the gas-phase protolysis Sc(MeCp)3 + HI → Sc(MeCp)2I + MeCpH (MeCpH: 1-methylcyclopentadiene) was studied in transition-state theory with Eckart tunneling on ωB97M-V//ωB97X-D3(BJ) (remark: this method missed its lab check on rates), where its log10 of the rate constant in cm³ molecule⁻¹ s⁻¹ (100 °C, high-pressure limit) equals -16.0, its log10 of the rate constant in cm³ molecule⁻¹ s⁻¹ (200 °C, high-pressure limit) equals -15.6, its log10 of the rate constant in cm³ molecule⁻¹ s⁻¹ (300 °C, high-pressure limit) equals -15.3 and its log10 of the rate constant in cm³ molecule⁻¹ s⁻¹ (400 °C, high-pressure limit) equals -15.0. the gas-phase ligand exchange RuCl4 + GeH4 → RuHCl3 + GeH3Cl was studied in transition-state theory with Eckart tunneling on PBE0-D3(BJ)//ωB97X-D3(BJ) (remark: not checked against measurements; a ground state's spin is unsure; spin-contaminated), where its log10 of the rate constant in cm³ molecule⁻¹ s⁻¹ (100 °C, high-pressure limit) equals -20.4, its log10 of the rate constant in cm³ molecule⁻¹ s⁻¹ (200 °C, high-pressure limit) equals -18.7, its log10 of the rate constant in cm³ molecule⁻¹ s⁻¹ (300 °C, high-pressure limit) equals -17.7 and its log10 of the rate constant in cm³ molecule⁻¹ s⁻¹ (400 °C, high-pressure limit) equals -16.9. Within transition-state theory with Eckart tunneling on PBE0-D3(BJ)//ωB97X-D3(BJ), the gas-phase ligand transfer SiH₂(OCH₃)₂ + SiH₄ → SiH₃OCH₃ + SiH₃OCH₃ (remark: not checked against measurements; part of the path wasn't followed, so the barrier may be higher) is found to have a log10 of the rate constant in cm³ molecule⁻¹ s⁻¹ (100 °C, high-pressure limit) of -27.4, a log10 of the rate constant in cm³ molecule⁻¹ s⁻¹ (200 °C, high-pressure limit) of -24.5, a log10 of the rate constant in cm³ molecule⁻¹ s⁻¹ (300 °C, high-pressure limit) of -22.5 and a log10 of the rate constant in cm³ molecule⁻¹ s⁻¹ (400 °C, high-pressure limit) of -21.1. Within transition-state theory with Eckart tunneling on PBE0-D3(BJ)//ωB97X-D3(BJ), the gas-phase insertion TaH3Cp2 + GeH2 → TaH2(GeH3)Cp2 (remark: the same calculation in ωB97M-V missed its lab check on rates; in ωB97M-V at 300 °C it's limited by collisions, so only an upper bound; overstated, as the saddle lies below the reactants; may be far slower at low pressure) is found to have a log10 of the rate constant in cm³ molecule⁻¹ s⁻¹ (100 °C, high-pressure limit) of -9.5, a log10 of the rate constant in cm³ molecule⁻¹ s⁻¹ (200 °C, high-pressure limit) of -9.5, a log10 of the rate constant in cm³ molecule⁻¹ s⁻¹ (300 °C, high-pressure limit) of -9.5 and a log10 of the rate constant in cm³ molecule⁻¹ s⁻¹ (400 °C, high-pressure limit) of -9.4. the gas-phase reaction W(CH₃O)Br₄ + CH₃OH → W(CH₃O)₂Br₃ + HBr was studied in transition-state theory with Eckart tunneling on ωB97M-V//ωB97X-D3(BJ) (remark: this method missed its lab check on rates; overstated, as the saddle lies below the reactants; strong spin-orbit coupling is left out), where its log10 of the rate constant in cm³ molecule⁻¹ s⁻¹ (100 °C, high-pressure limit) equals -12.8, its log10 of the rate constant in cm³ molecule⁻¹ s⁻¹ (200 °C, high-pressure limit) equals -13.3, its log10 of the rate constant in cm³ molecule⁻¹ s⁻¹ (300 °C, high-pressure limit) equals -13.6 and its log10 of the rate constant in cm³ molecule⁻¹ s⁻¹ (400 °C, high-pressure limit) equals -13.7. the gas-phase insertion reaction of SiHCl with AlF₃ giving Al(SiHClF)F₂ was studied in transition-state theory with Eckart tunneling on PW6B95-D3(BJ)//ωB97X-D3(BJ) (remark: the same calculation in ωB97M-V missed its lab check on rates; in ωB97M-V at 300 °C it's limited by collisions, so only an upper bound; overstated, as the saddle lies below the reactants; may be far slower at low pressure), where its log10 of the rate constant in cm³ molecule⁻¹ s⁻¹ (100 °C, high-pressure limit) equals -9.4, its log10 of the rate constant in cm³ molecule⁻¹ s⁻¹ (200 °C, high-pressure limit) equals -9.4, its log10 of the rate constant in cm³ molecule⁻¹ s⁻¹ (300 °C, high-pressure limit) equals -9.3 and its log10 of the rate constant in cm³ molecule⁻¹ s⁻¹ (400 °C, high-pressure limit) equals -9.3. Within transition-state theory with Eckart tunneling on PW6B95-D3(BJ)//ωB97X-D3(BJ), the gas-phase reaction Al(CH₃O)₂(CH₃) + CH₃OH → Al(CH₃O)₃ + CH₄ (remark: the same calculation in ωB97M-V missed its lab check on rates; overstated, as the saddle lies below the reactants) is found to have a log10 of the rate constant in cm³ molecule⁻¹ s⁻¹ (100 °C, high-pressure limit) of -13.6, a log10 of the rate constant in cm³ molecule⁻¹ s⁻¹ (200 °C, high-pressure limit) of -13.8, a log10 of the rate constant in cm³ molecule⁻¹ s⁻¹ (300 °C, high-pressure limit) of -13.9 and a log10 of the rate constant in cm³ molecule⁻¹ s⁻¹ (400 °C, high-pressure limit) of -13.9. the gas-phase protolysis Ir(CH3O)2F4 + CH3OH → Ir(CH3O)3F3 + HF was studied in transition-state theory with Eckart tunneling on r2SCAN-D4//ωB97X-D3(BJ) (remark: the same calculation in ωB97M-V missed its lab check on rates; strong spin-orbit coupling is left out), where its log10 of the rate constant in cm³ molecule⁻¹ s⁻¹ (100 °C, high-pressure limit) equals -36.0, its log10 of the rate constant in cm³ molecule⁻¹ s⁻¹ (200 °C, high-pressure limit) equals -31.2, its log10 of the rate constant in cm³ molecule⁻¹ s⁻¹ (300 °C, high-pressure limit) equals -28.1 and its log10 of the rate constant in cm³ molecule⁻¹ s⁻¹ (400 °C, high-pressure limit) equals -25.9. the gas-phase reaction MoCl₄ + CH₃CH₂OH → Mo(CH₃CH₂O)Cl₃ + HCl was studied in transition-state theory with Eckart tunneling on PBE0-D3(BJ)//ωB97X-D3(BJ) (remark: the same calculation in ωB97M-V missed its lab check on rates; overstated, as the saddle lies below the reactants), where its log10 of the rate constant in cm³ molecule⁻¹ s⁻¹ (100 °C, high-pressure limit) equals -13.4, its log10 of the rate constant in cm³ molecule⁻¹ s⁻¹ (200 °C, high-pressure limit) equals -13.6, its log10 of the rate constant in cm³ molecule⁻¹ s⁻¹ (300 °C, high-pressure limit) equals -13.6 and its log10 of the rate constant in cm³ molecule⁻¹ s⁻¹ (400 °C, high-pressure limit) equals -13.7. Within transition-state theory with Eckart tunneling on ωB97M-V//ωB97X-D3(BJ), the gas-phase reaction between MoO₂Br₂ and H₂S yielding the addition product MoO(OH)(SH)Br₂ (remark: not checked against measurements; may be far slower at low pressure) is found to have a log10 of the rate constant in cm³ molecule⁻¹ s⁻¹ (100 °C, high-pressure limit) of -26.6, a log10 of the rate constant in cm³ molecule⁻¹ s⁻¹ (200 °C, high-pressure limit) of -24.0, a log10 of the rate constant in cm³ molecule⁻¹ s⁻¹ (300 °C, high-pressure limit) of -22.2 and a log10 of the rate constant in cm³ molecule⁻¹ s⁻¹ (400 °C, high-pressure limit) of -20.9. gas-phase ligand exchange between TaI₅ and GeH₄ to form TaHI₄ and GeH₃I was studied in transition-state theory with Eckart tunneling on PW6B95-D3(BJ)//ωB97X-D3(BJ) (remark: not checked against measurements), where its log10 of the rate constant in cm³ molecule⁻¹ s⁻¹ (100 °C, high-pressure limit) equals -22.7, its log10 of the rate constant in cm³ molecule⁻¹ s⁻¹ (200 °C, high-pressure limit) equals -20.8, its log10 of the rate constant in cm³ molecule⁻¹ s⁻¹ (300 °C, high-pressure limit) equals -19.5 and its log10 of the rate constant in cm³ molecule⁻¹ s⁻¹ (400 °C, high-pressure limit) equals -18.5. Within transition-state theory with Eckart tunneling on PBE0-D3(BJ)//ωB97X-D3(BJ), the gas-phase oxidative addition of SiH₂Cl₂ to IrCl₃ to form Ir(SiH₂Cl)Cl₄ (remark: the same calculation in ωB97M-V missed its lab check on rates; overstated, as the saddle lies below the reactants; may be far slower at low pressure; strong spin-orbit coupling is left out) is found to have a log10 of the rate constant in cm³ molecule⁻¹ s⁻¹ (100 °C, high-pressure limit) of -13.3, a log10 of the rate constant in cm³ molecule⁻¹ s⁻¹ (200 °C, high-pressure limit) of -13.7, a log10 of the rate constant in cm³ molecule⁻¹ s⁻¹ (300 °C, high-pressure limit) of -14.0 and a log10 of the rate constant in cm³ molecule⁻¹ s⁻¹ (400 °C, high-pressure limit) of -14.1. the gas-phase oxidative addition of CH₃OH to Cu(acac) to form CuH(CH₃O)(acac) (acac: acetylacetonate) was studied in transition-state theory with Eckart tunneling on ωB97M-V//ωB97X-D3(BJ) (remark: this method missed its lab check on rates; may be far slower at low pressure), where its log10 of the rate constant in cm³ molecule⁻¹ s⁻¹ (100 °C, high-pressure limit) equals -31.1, its log10 of the rate constant in cm³ molecule⁻¹ s⁻¹ (200 °C, high-pressure limit) equals -27.7, its log10 of the rate constant in cm³ molecule⁻¹ s⁻¹ (300 °C, high-pressure limit) equals -25.4 and its log10 of the rate constant in cm³ molecule⁻¹ s⁻¹ (400 °C, high-pressure limit) equals -23.8. Within transition-state theory with Eckart tunneling on PW6B95-D3(BJ)//ωB97X-D3(BJ), the gas-phase reaction SiHFI₂ + HF → SiF₂I₂ + H₂ (remark: the same calculation in ωB97M-V missed its lab check on rates) is found to have a log10 of the rate constant in cm³ molecule⁻¹ s⁻¹ (100 °C, high-pressure limit) of -31.5, a log10 of the rate constant in cm³ molecule⁻¹ s⁻¹ (200 °C, high-pressure limit) of -27.7, a log10 of the rate constant in cm³ molecule⁻¹ s⁻¹ (300 °C, high-pressure limit) of -25.2 and a log10 of the rate constant in cm³ molecule⁻¹ s⁻¹ (400 °C, high-pressure limit) of -23.4. Within transition-state theory with Eckart tunneling on CCSD(T)//ωB97X-D3(BJ), the gas-phase reaction Sn(CH₃)₄ + HBr → Sn(CH₃)₃Br + CH₄ (remark: the same calculation in ωB97M-V missed its lab check on rates; its basis overbinds saddles with such heavy atoms, so the barrier is probably too low) is found to have a log10 of the rate constant in cm³ molecule⁻¹ s⁻¹ (100 °C, high-pressure limit) of -24.3, a log10 of the rate constant in cm³ molecule⁻¹ s⁻¹ (200 °C, high-pressure limit) of -21.9, a log10 of the rate constant in cm³ molecule⁻¹ s⁻¹ (300 °C, high-pressure limit) of -20.3 and a log10 of the rate constant in cm³ molecule⁻¹ s⁻¹ (400 °C, high-pressure limit) of -19.1. Within transition-state theory with Eckart tunneling on PBE0-D3(BJ)//ωB97X-D3(BJ), Pt(acac)2 + CH₃ → Pt(CH₃C(O)CHC(CH₂)O)(acac) + CH₄ in the gas phase (acac: acetylacetonate) (remark: not checked against measurements) is found to have a log10 of the rate constant in cm³ molecule⁻¹ s⁻¹ (100 °C, high-pressure limit) of -15.3, a log10 of the rate constant in cm³ molecule⁻¹ s⁻¹ (200 °C, high-pressure limit) of -14.8, a log10 of the rate constant in cm³ molecule⁻¹ s⁻¹ (300 °C, high-pressure limit) of -14.4 and a log10 of the rate constant in cm³ molecule⁻¹ s⁻¹ (400 °C, high-pressure limit) of -14.1. Within transition-state theory with Eckart tunneling on PBE0-D3(BJ)//ωB97X-D3(BJ), the reaction SiH₂(N(CH₃)₂)(OCH₃)(g) + CH₃OH(g) → SiH(N(CH₃)₂)(OCH₃)₂(g) + H₂(g) (remark: the same calculation in ωB97M-V missed its lab check on rates) is found to have a log10 of the rate constant in cm³ molecule⁻¹ s⁻¹ (100 °C, high-pressure limit) of -28.2, a log10 of the rate constant in cm³ molecule⁻¹ s⁻¹ (200 °C, high-pressure limit) of -25.5, a log10 of the rate constant in cm³ molecule⁻¹ s⁻¹ (300 °C, high-pressure limit) of -23.6 and a log10 of the rate constant in cm³ molecule⁻¹ s⁻¹ (400 °C, high-pressure limit) of -22.3. the gas-phase ligand exchange Nb((CH3)3CN)(N(CH3)2)3 + BCl3 → Nb((CH3)3CN)(N(CH3)2)2Cl + BCl2N(CH3)2 was studied in transition-state theory with Eckart tunneling on ωB97M-V//ωB97X-D3(BJ) (remark: not checked against measurements; in ωB97M-V at 300 °C it's limited by collisions, so only an upper bound; overstated, as the saddle lies below the reactants), where its log10 of the rate constant in cm³ molecule⁻¹ s⁻¹ (100 °C, high-pressure limit) equals -9.6, its log10 of the rate constant in cm³ molecule⁻¹ s⁻¹ (200 °C, high-pressure limit) equals -9.6, its log10 of the rate constant in cm³ molecule⁻¹ s⁻¹ (300 °C, high-pressure limit) equals -9.5 and its log10 of the rate constant in cm³ molecule⁻¹ s⁻¹ (400 °C, high-pressure limit) equals -9.5. the gas-phase protolysis Cu(P(CH3)3)Cp + HCl → Cu(P(CH3)3)Cl + CpH was studied in transition-state theory with Eckart tunneling on r2SCAN-D4//ωB97X-D3(BJ) (remark: the same calculation in ωB97M-V missed its lab check on rates), where its log10 of the rate constant in cm³ molecule⁻¹ s⁻¹ (100 °C, high-pressure limit) equals -13.3, its log10 of the rate constant in cm³ molecule⁻¹ s⁻¹ (200 °C, high-pressure limit) equals -13.4, its log10 of the rate constant in cm³ molecule⁻¹ s⁻¹ (300 °C, high-pressure limit) equals -13.4 and its log10 of the rate constant in cm³ molecule⁻¹ s⁻¹ (400 °C, high-pressure limit) equals -13.4. Within transition-state theory with Eckart tunneling on PBE0-D3(BJ)//ωB97X-D3(BJ), gas-phase protolytic ligand exchange between Al(CH₃)₂Cl and CH₃CH(CH₃)OH forming Al(CH₃CH(CH₃)O)(CH₃)Cl and CH₄ (remark: the same calculation in ωB97M-V missed its lab check on rates; overstated, as the saddle lies below the reactants) is found to have a log10 of the rate constant in cm³ molecule⁻¹ s⁻¹ (100 °C, high-pressure limit) of -11.3, a log10 of the rate constant in cm³ molecule⁻¹ s⁻¹ (200 °C, high-pressure limit) of -12.2, a log10 of the rate constant in cm³ molecule⁻¹ s⁻¹ (300 °C, high-pressure limit) of -12.8 and a log10 of the rate constant in cm³ molecule⁻¹ s⁻¹ (400 °C, high-pressure limit) of -13.2. Within transition-state theory with Eckart tunneling on r2SCAN-D4//ωB97X-D3(BJ), the gas-phase protolysis NiCp2 + PH3 → Ni(PH2)Cp + CpH (remark: the same calculation in ωB97M-V missed its lab check on rates) is found to have a log10 of the rate constant in cm³ molecule⁻¹ s⁻¹ (100 °C, high-pressure limit) of -27.1, a log10 of the rate constant in cm³ molecule⁻¹ s⁻¹ (200 °C, high-pressure limit) of -23.9, a log10 of the rate constant in cm³ molecule⁻¹ s⁻¹ (300 °C, high-pressure limit) of -21.9 and a log10 of the rate constant in cm³ molecule⁻¹ s⁻¹ (400 °C, high-pressure limit) of -20.4. the gas-phase oxidative addition of CH₃OH to Pt(CH₃)₂(CO)₂ to form PtH(CH₃O)(CH₃)₂(CO)₂ was studied in transition-state theory with Eckart tunneling on ωB97M-V//ωB97X-D3(BJ) (remark: this method missed its lab check on rates; may be far slower at low pressure), where its log10 of the rate constant in cm³ molecule⁻¹ s⁻¹ (100 °C, high-pressure limit) equals -54.3, its log10 of the rate constant in cm³ molecule⁻¹ s⁻¹ (200 °C, high-pressure limit) equals -46.0, its log10 of the rate constant in cm³ molecule⁻¹ s⁻¹ (300 °C, high-pressure limit) equals -40.5 and its log10 of the rate constant in cm³ molecule⁻¹ s⁻¹ (400 °C, high-pressure limit) equals -36.7. SnCl₄ + GeH₃ → SnCl₃ + GeH₃Cl (abstraction, gas phase) was studied in transition-state theory with Eckart tunneling on PBE0-D3(BJ)//ωB97X-D3(BJ), where its log10 of the rate constant in cm³ molecule⁻¹ s⁻¹ (100 °C, high-pressure limit) equals -11.4, its log10 of the rate constant in cm³ molecule⁻¹ s⁻¹ (200 °C, high-pressure limit) equals -11.6, its log10 of the rate constant in cm³ molecule⁻¹ s⁻¹ (300 °C, high-pressure limit) equals -11.6 and its log10 of the rate constant in cm³ molecule⁻¹ s⁻¹ (400 °C, high-pressure limit) equals -11.7. Within transition-state theory with Eckart tunneling on r2SCAN-D4//ωB97X-D3(BJ), the gas-phase protolysis NbCl5 + CH3SH → Nb(CH3S)Cl4 + HCl (remark: the same calculation in ωB97M-V missed its lab check on rates) is found to have a log10 of the rate constant in cm³ molecule⁻¹ s⁻¹ (100 °C, high-pressure limit) of -15.3, a log10 of the rate constant in cm³ molecule⁻¹ s⁻¹ (200 °C, high-pressure limit) of -15.1, a log10 of the rate constant in cm³ molecule⁻¹ s⁻¹ (300 °C, high-pressure limit) of -14.9 and a log10 of the rate constant in cm³ molecule⁻¹ s⁻¹ (400 °C, high-pressure limit) of -14.7. the gas-phase reaction Ru(dmpd)2 + SiH(NH2)3 → RuH(dmpd) + Si(NH2)3(CH(C(CH2)(CH3))2) (second reactant: a molecular model of a hydride on nitride; surface modeled: silicon nitride; dmpd: 2,4-dimethylpentadienyl) was studied in transition-state theory with Eckart tunneling on PBE0-D3(BJ)//ωB97X-D3(BJ) (remark: not checked against measurements; another of the model's groups binds in the highest saddle, which may lie too low), where its log10 of the rate constant in cm³ molecule⁻¹ s⁻¹ (100 °C, high-pressure limit) equals -40.1, its log10 of the rate constant in cm³ molecule⁻¹ s⁻¹ (200 °C, high-pressure limit) equals -33.6, its log10 of the rate constant in cm³ molecule⁻¹ s⁻¹ (300 °C, high-pressure limit) equals -30.4 and its log10 of the rate constant in cm³ molecule⁻¹ s⁻¹ (400 °C, high-pressure limit) equals -28.2. the gas-phase protolysis GeH4 + (CH3)3CNH2 → GeH3NHC(CH3)3 + H2 was studied in transition-state theory with Eckart tunneling on PW6B95-D3(BJ)//ωB97X-D3(BJ) (remark: the same calculation in ωB97M-V missed its lab check on rates), where its log10 of the rate constant in cm³ molecule⁻¹ s⁻¹ (100 °C, high-pressure limit) equals -40.4, its log10 of the rate constant in cm³ molecule⁻¹ s⁻¹ (200 °C, high-pressure limit) equals -34.8, its log10 of the rate constant in cm³ molecule⁻¹ s⁻¹ (300 °C, high-pressure limit) equals -31.1 and its log10 of the rate constant in cm³ molecule⁻¹ s⁻¹ (400 °C, high-pressure limit) equals -28.4. the gas-phase reaction Ta(CH₃O)₃F₂ + CH₃OH → Ta(CH₃O)₄F + HF was studied in transition-state theory with Eckart tunneling on r2SCAN-D4//ωB97X-D3(BJ) (remark: the same calculation in ωB97M-V missed its lab check on rates; a lower saddle may exist), where its log10 of the rate constant in cm³ molecule⁻¹ s⁻¹ (100 °C, high-pressure limit) equals -15.7, its log10 of the rate constant in cm³ molecule⁻¹ s⁻¹ (200 °C, high-pressure limit) equals -15.4, its log10 of the rate constant in cm³ molecule⁻¹ s⁻¹ (300 °C, high-pressure limit) equals -15.3 and its log10 of the rate constant in cm³ molecule⁻¹ s⁻¹ (400 °C, high-pressure limit) equals -15.2. gas-phase ligand exchange between MoH(O)₂Br and AlH₃ to form MoH₂(O)₂ and AlH₂Br was studied in transition-state theory with Eckart tunneling on CCSD(T)//ωB97X-D3(BJ) (remark: not checked against measurements; in ωB97M-V at 300 °C it's limited by collisions, so only an upper bound; overstated, as the saddle lies below the reactants; the pair may be trapped as a complex; its basis overbinds saddles with such heavy atoms, so the barrier is probably too low), where its log10 of the rate constant in cm³ molecule⁻¹ s⁻¹ (100 °C, high-pressure limit) equals -9.5, its log10 of the rate constant in cm³ molecule⁻¹ s⁻¹ (200 °C, high-pressure limit) equals -9.5, its log10 of the rate constant in cm³ molecule⁻¹ s⁻¹ (300 °C, high-pressure limit) equals -9.4 and its log10 of the rate constant in cm³ molecule⁻¹ s⁻¹ (400 °C, high-pressure limit) equals -9.4. Within transition-state theory with Eckart tunneling on PBE0-D3(BJ)//ωB97X-D3(BJ), gas-phase ligand exchange between SiH₂I₂ and SiCl(CH₃)₃ to form SiH₂ClI and SiI(CH₃)₃ (remark: not checked against measurements) is found to have a log10 of the rate constant in cm³ molecule⁻¹ s⁻¹ (100 °C, high-pressure limit) of -37.0, a log10 of the rate constant in cm³ molecule⁻¹ s⁻¹ (200 °C, high-pressure limit) of -32.3, a log10 of the rate constant in cm³ molecule⁻¹ s⁻¹ (300 °C, high-pressure limit) of -29.3 and a log10 of the rate constant in cm³ molecule⁻¹ s⁻¹ (400 °C, high-pressure limit) of -27.1. the gas-phase protolysis HfFI3 + HI → HfI4 + HF was studied in transition-state theory with Eckart tunneling on PBE0-D3(BJ)//ωB97X-D3(BJ) (remark: the same calculation in ωB97M-V missed its lab check on rates), where its log10 of the rate constant in cm³ molecule⁻¹ s⁻¹ (100 °C, high-pressure limit) equals -18.8, its log10 of the rate constant in cm³ molecule⁻¹ s⁻¹ (200 °C, high-pressure limit) equals -17.8, its log10 of the rate constant in cm³ molecule⁻¹ s⁻¹ (300 °C, high-pressure limit) equals -17.1 and its log10 of the rate constant in cm³ molecule⁻¹ s⁻¹ (400 °C, high-pressure limit) equals -16.5. the gas-phase reaction W(CH₃O)₂F₄ + CH₃OH → W(CH₃O)₃F₃ + HF was studied in transition-state theory with Eckart tunneling on PW6B95-D3(BJ)//ωB97X-D3(BJ) (remark: the same calculation in ωB97M-V missed its lab check on rates), where its log10 of the rate constant in cm³ molecule⁻¹ s⁻¹ (100 °C, high-pressure limit) equals -22.7, its log10 of the rate constant in cm³ molecule⁻¹ s⁻¹ (200 °C, high-pressure limit) equals -21.1, its log10 of the rate constant in cm³ molecule⁻¹ s⁻¹ (300 °C, high-pressure limit) equals -20.0 and its log10 of the rate constant in cm³ molecule⁻¹ s⁻¹ (400 °C, high-pressure limit) equals -19.2. the gas-phase reaction CoCp2 + C6H5OH → Co(OC6H5)Cp + CpH (second reactant: a molecular model of a phenolic hydroxyl; surface modeled: an oxidised carbon mask, or a resist) was studied in transition-state theory with Eckart tunneling on r2SCAN-D4//ωB97X-D3(BJ) (remark: not checked against measurements; needs a change of spin, so may be far slower; another path, which needs no crossing of spins, may set the rate), where its log10 of the rate constant in cm³ molecule⁻¹ s⁻¹ (100 °C, quartet path, high-pressure limit) equals -25.8, its log10 of the rate constant in cm³ molecule⁻¹ s⁻¹ (200 °C, quartet path, high-pressure limit) equals -23.4, its log10 of the rate constant in cm³ molecule⁻¹ s⁻¹ (300 °C, quartet path, high-pressure limit) equals -21.8 and its log10 of the rate constant in cm³ molecule⁻¹ s⁻¹ (400 °C, quartet path, high-pressure limit) equals -20.7.